First-principles data

crystal & symmetry & case & method & remark & defect formation energy [eV] \\
\hline
InGaAl2O6 & R3 & neutral oxygen monovacancy (4-fold site), 40-atom cell, chemical potentials of the pure elements & DFT-PBE & - & 4.40 \\
Li2SnWO6 & R3 & neutral interstitial lithium, 40-atom cell, chemical potentials of the pure elements & DFT-PBEsol & - & -1.00 \\
WMoSSe3 & P3m1 & neutral Mo-on-W antisite, 24-atom cell, from the pure elements & vdW-DF & doubtful: it includes the strain energy of another functional's geometry & -0.51 \\
Y2Sc2InN5 & C2/m & neutral H interstitial, 30-atom cell, from the pure elements & DFT-r2SCAN & - & 1.00 \\
LiAlO2 & P41212 & neutral Li-on-Al antisite, 32-atom cell, from the pure elements & DFT-PBEsol & - & 8.14 \\
WTe2 & - & neutral tungsten-on-tellurium antisite defect in a sheet, W-rich limit, 36-atom supercell & DFT-PBEsol & - & 4.62 \\
CuAl5 & P-3m1 & neutral copper monovacancy, Al-rich limit, 48-atom supercell & DFT-r2SCAN & - & 0.59 \\
NbN & I4_1md & neutral hydrogen in an interstitial position, N-rich limit, 36-atom supercell & MACE-MPA-0 (machine-learned potential) & - & 0.46 \\
BiMn2SbO6 & R3 & neutral Mn vacancy (site 1 of 2), 30-atom cell, from the pure elements & DFT-PBEsol & doubtful & 2.39 \\
θ-TaN & P-6m2 & neutral tantalum monovacancy, Ta-rich limit, 36-atom supercell & DFT-r2SCAN & - & 3.74 \\
Ga3Al2P2As3 & R3m & neutral hydrogen in an interstitial position, 30-atom cell, chemical potentials of the pure elements & DFT-r2SCAN & doubtful: it includes the strain energy of another functional's geometry & 2.02 \\
GaSe & P-6m2 & neutral Li interstitial, under -0.75% of biaxial strain in the (0001) plane, 32-atom cell, Se-rich & optB88-vdW & doubtful: it includes the strain energy of another functional's geometry & -0.40 \\
SrSnS3 & Pnma & neutral tin-on-sulfur antisite defect (next to 1 Sn), 40-atom cell, chemical potentials of the pure elements & r²SCAN+D3(BJ)-ATM & doubtful: it includes the strain energy of another functional's geometry & 3.88 \\
CdSnAs2 & R-3m & neutral interstitial cadmium, 28-atom cell, chemical potentials of the pure elements & SevenNet-l3i5 (machine-learned potential) & - & 0.48 \\
Ge9Si & Cm & neutral silicon-on-germanium antisite defect (site 5 of 9), Si-rich limit, 30-atom supercell & PET-MAD-S 1.6 (machine-learned potential) & - & 0.01 \\
Hf3ZrO8 & Pmm2 & neutral hafnium monovacancy (site 1 of 2), 24-atom cell, chemical potentials of the pure elements & DFT-PBEsol & doubtful & 17.10 \\
In3GaSe4 & Cm & neutral Se vacancy (site 1 of 4), under +1% of biaxial strain in the (10-10) plane, 32-atom cell, from the pure elements & rVV10 & - & 2.52 \\
Pb3CdSe2Te2 & R-3m & neutral selenium-on-lead antisite defect (next to 6 Se), 32-atom cell, chemical potentials of the pure elements & DFT (LDA) & - & 1.98 \\
In2PAs & P3m1 & neutral arsenic-on-phosphorus antisite defect, 36-atom cell, chemical potentials of the pure elements & PBE+D3(BJ) & doubtful: it includes the strain energy of another functional's geometry & 0.02 \\
Hf5CN4 & R-3m & neutral boron in an interstitial position, 30-atom cell, chemical potentials of the pure elements & DFT-PBE & - & 3.95 \\
SnGe4Te5 & Cm & neutral Sn-on-Ge antisite (site 2 of 4), 30-atom cell, from the pure elements & DFT-PBEsol & doubtful & -0.26 \\
Na3ZrF8 & Cmcm & neutral Na vacancy (site 2 of 2), 24-atom cell, from the pure elements & SevenNet-l3i5 (machine-learned potential) & - & 5.95 \\
ScAl3O6 & R3 & neutral aluminum monovacancy (site 1 of 3), 40-atom cell, chemical potentials of the pure elements & r²SCAN+rVV10 & - & 12.58 \\
Ga5AlN3P3 & P3m1 & neutral Ga-on-Al antisite, 48-atom cell, from the pure elements & DFT-PBEsol & - & 1.48 \\
In2NP & P3m1 & neutral phosphorus-on-indium antisite defect (next to 3 N and 1 P), 36-atom cell, chemical potentials of the pure elements & DFT-PBEsol & - & 1.19 \\
rock-salt BaO & Fm-3m & neutral barium monovacancy, Ba-rich limit, 32-atom supercell & PBE+D4 & doubtful: it includes the strain energy of another functional's geometry & 6.44 \\
In2Te3 & Immm & neutral Te vacancy (site 4 of 4), 30-atom cell, In-rich & DFT-PBE & - & -0.75 \\
Tl3ClBr2 & P-6m2 & neutral interstitial thallium, -2.4% biaxial epitaxial strain on (0001) (ordered-phase indexing), 24-atom simulation cell, elemental phases as reference & MACE-MPA-0 (machine-learned potential) & - & 0.79 \\
CoNiGeSi & Pmn21 & neutral Si-on-Ni antisite, 32-atom cell, from the pure elements & MACE-MPA-0 (machine-learned potential) & - & 1.49 \\
RuGe & Pm-3m & neutral Ge-on-Ru antisite, 32-atom cell, Ru-rich & PET-OMat-S+D3(BJ) (machine-learned potential) & - & 3.29 \\
CaPbB4C4 & I422 & neutral interstitial calcium, 40-atom cell, chemical potentials of the pure elements & DFT-PBE & - & 1.76 \\
Si3C & P-4m2 & neutral silicon monovacancy (next to 4 Si), Si-rich limit, 32-atom supercell & PET-OMat-S (machine-learned potential) & - & -0.53 \\